Simulation summary

* monoclinic ordered TaW2.5Mo2.5 (C2/m): r2SCAN electrons per atom (filled shells, Ta 5d) 4.0, band centre from the Fermi level (filled shells, Ta 5d) -2.65 eV, electrons per atom (filled shells, W 5d) 4.9, band centre from the Fermi level (filled shells, W 5d) -2.79 eV, electrons per atom (filled shells, Mo 4d) 5.2, band centre from the Fermi level (filled shells, Mo 4d) -2.81 eV
* triclinic AgP10 (P-1): r2SCAN+rVV10 electrons per atom (filled shells, Ag 4d) 9.8, band centre from the valence band top (filled shells, Ag 4d) -4.60 eV, electrons per atom (filled shells, P 3p) 3.4, band centre from the valence band top (filled shells, P 3p) -4.39 eV
* tetragonal Cl10ORu2Tl4 (I4/mmm): r2SCAN+rVV10 electrons per atom (filled shells, O 2p) 4.6, band centre from the valence band top (filled shells, O 2p) -5.71 eV, electrons per atom (filled shells, Cl 3p) 5.3, band centre from the valence band top (filled shells, Cl 3p) -3.09 eV
* orthorhombic Al10Rh2Sr (Cmcm): r2SCAN electrons per atom (filled shells, Rh 4d) 8.5, band centre from the Fermi level (filled shells, Rh 4d) -3.57 eV, electrons per atom (filled shells, Al 3p) 2.2, band centre from the Fermi level (filled shells, Al 3p) -4.11 eV
* CrPd15In4 (P4/mmm): r2SCAN electrons per atom (filled shells, Cr 3d) 4.8, band centre from the Fermi level (filled shells, Cr 3d) -1.84 eV, electrons per atom (filled shells, Pd 4d) 9.3, band centre from the Fermi level (filled shells, Pd 4d) -2.55 eV, electrons per atom (filled shells, In 5s) 1.1, band centre from the Fermi level (filled shells, In 5s) -6.00 eV
* ThTc4Ge2 (Cmmm): r2SCAN electrons per atom (filled shells, Th 6d) 2.7, band centre from the Fermi level (filled shells, Th 6d) -2.74 eV, electrons per atom (filled shells, Th 5f) 0.5, band centre from the Fermi level (filled shells, Th 5f) -1.62 eV, electrons per atom (filled shells, Tc 4d) 6.1, band centre from the Fermi level (filled shells, Tc 4d) -2.65 eV
* monoclinic AuBa4ClI2 (P2/m): r2SCAN+rVV10 electrons per atom (filled shells, Ba 5p) 6.0, band centre from the Fermi level (filled shells, Ba 5p) -14.76 eV, electrons per atom (filled shells, Au 5d) 9.8, band centre from the Fermi level (filled shells, Au 5d) -4.71 eV, electrons per atom (filled shells, I 5p) 5.7, band centre from the Fermi level (filled shells, I 5p) -5.30 eV
* rhombohedral Ni2O6ScSn (R3): r2SCAN+U electrons per atom (filled shells, Sn 5p) 0.9, band centre from the Fermi level (filled shells, Sn 5p) -4.70 eV, electrons per atom (filled shells, O 2p) 5.0, band centre from the Fermi level (filled shells, O 2p) -3.20 eV
* tetragonal CoPdSnTi (I-4m2): r2SCAN electrons per atom (filled shells, Ti 3d) 2.9, band centre from the Fermi level (filled shells, Ti 3d) -2.20 eV, electrons per atom (filled shells, Co 3d) 7.9, band centre from the Fermi level (filled shells, Co 3d) -2.25 eV, electrons per atom (filled shells, Pd 4d) 9.3, band centre from the Fermi level (filled shells, Pd 4d) -4.12 eV
* tetragonal IrLa2O2P2Pd (P-4m2): r2SCAN electrons per atom (filled shells, Pd 4d) 9.1, band centre from the Fermi level (filled shells, Pd 4d) -4.43 eV, electrons per atom (filled shells, P 3p) 3.6, band centre from the Fermi level (filled shells, P 3p) -4.60 eV, electrons per atom (filled shells, O 2p) 4.7, band centre from the Fermi level (filled shells, O 2p) -4.23 eV
* triclinic AgBr6Cl2Fe2 (P-1): r2SCAN+U+rVV10 electrons per atom (filled shells, Cl 3p) 5.5, band centre from the valence band top (filled shells, Cl 3p) -1.63 eV
* C7H7N3O3 (Pmn21): r2SCAN+rVV10 electrons per atom (filled shells, C 2p) 2.6, band centre from the valence band top (filled shells, C 2p) -5.36 eV, electrons per atom (filled shells, H 1s) 0.6, band centre from the valence band top (filled shells, H 1s) -5.99 eV, electrons per atom (filled shells, O 2p) 4.5, band centre from the valence band top (filled shells, O 2p) -2.86 eV
* orthorhombic Au2InMg (Pmmn): r2SCAN electrons per atom (filled shells, Au 5d) 9.7, band centre from the Fermi level (filled shells, Au 5d) -5.07 eV, electrons per atom (filled shells, In 5s) 1.4, band centre from the Fermi level (filled shells, In 5s) -6.17 eV, electrons per atom (filled shells, In 5p) 2.9, band centre from the Fermi level (filled shells, In 5p) -3.73 eV
* PtCrSe4 (C2/m): r2SCAN+rVV10 electrons per atom (filled shells, Pt 5d) 8.4, band centre from the Fermi level (filled shells, Pt 5d) -3.87 eV, electrons per atom (filled shells, Cr 3d) 4.8, band centre from the Fermi level (filled shells, Cr 3d) -1.88 eV, electrons per atom (filled shells, Se 4p) 4.3, band centre from the Fermi level (filled shells, Se 4p) -2.97 eV
* Na2Sc2Sb2O (I4/mmm): r2SCAN electrons per atom (filled shells, O 2p) 5.0, band centre from the Fermi level (filled shells, O 2p) -4.98 eV
* rhombohedral Fe4NiO8Zn (R3m): r2SCAN+U electrons per atom (filled shells, O 2p) 5.2, band centre from the valence band top (filled shells, O 2p) -3.27 eV
* CsCl-type LaTl: r2SCAN electrons per atom (filled shells, Tl 6p) 1.9, band centre from the Fermi level (filled shells, Tl 6p) -1.39 eV
* La2Pd4GaAs3 (P-4m2): r2SCAN electrons per atom (filled shells, Ga 4s) 1.3, band centre from the Fermi level (filled shells, Ga 4s) -6.43 eV, electrons per atom (filled shells, Ga 4p) 2.0, band centre from the Fermi level (filled shells, Ga 4p) -3.09 eV, electrons per atom (filled shells, As 4s) 1.6, band centre from the Fermi level (filled shells, As 4s) -11.60 eV
* Eu2O3 (C2/m): r2SCAN electrons per atom (filled shells, Eu 5d) 1.2, band centre from the valence band top (filled shells, Eu 5d) -2.95 eV, electrons per atom (filled shells, Eu 4f) 6.2, band centre from the valence band top (filled shells, Eu 4f) -1.21 eV, electrons per atom (filled shells, O 2p) 4.8, band centre from the valence band top (filled shells, O 2p) -2.42 eV
* trigonal Al2F9In (P321): r2SCAN electrons per atom (filled shells, F 2p) 5.7, band centre from the valence band top (filled shells, F 2p) -1.67 eV
* monoclinic Br6CsCu2Li2 (C2/m): r2SCAN+U+rVV10 electrons per atom (filled shells, Cs 5p) 6.0, band centre from the Fermi level (filled shells, Cs 5p) -7.34 eV, electrons per atom (filled shells, Cu 3d) 9.7, band centre from the Fermi level (filled shells, Cu 3d) -2.67 eV, electrons per atom (filled shells, Br 4p) 5.6, band centre from the Fermi level (filled shells, Br 4p) -2.34 eV
* C10H9ClN2O (P-1): r2SCAN+rVV10 electrons per atom (filled shells, C 2p) 2.7, band centre from the valence band top (filled shells, C 2p) -5.28 eV, electrons per atom (filled shells, H 1s) 0.6, band centre from the valence band top (filled shells, H 1s) -6.27 eV, electrons per atom (filled shells, O 2p) 4.7, band centre from the valence band top (filled shells, O 2p) -3.47 eV
* rhombohedral Ge3PSe4Y8 (R-3m): r2SCAN electrons per atom (filled shells, Y 4d) 2.0, electrons per atom (filled shells, Ge 4s) 1.3, band centre from the Fermi level (filled shells, Ge 4s) -8.20 eV, electrons per atom (filled shells, Ge 4p) 3.3, band centre from the Fermi level (filled shells, Ge 4p) -1.71 eV, electrons per atom (filled shells, P 3p) 4.0
* Tl2BaI4 (Cmmm): r2SCAN+rVV10 electrons per atom (filled shells, Tl 6s) 2.0, band centre from the valence band top (filled shells, Tl 6s) -4.29 eV, electrons per atom (filled shells, Tl 6p) 1.0, electrons per atom (filled shells, Ba 5p) 6.0, band centre from the valence band top (filled shells, Ba 5p) -12.91 eV, electrons per atom (filled shells, I 5p) 5.5